{"formula": "Li2Mg2HgCd5", "sg": "P4mm, #99", "xc": "DFT-r2SCAN", "D_calc [g/cm^3]": 6.95, "cohesive energy [eV atom⁻¹]": 1.41, "density of states at the Fermi level [per eV per atom]": 0.299}